Calculated properties

- triclinic TiMnF6 [P-1, #2], (010) biaxial strain, ε = -3%: BLYP magnetic moment 0.00 μB/atom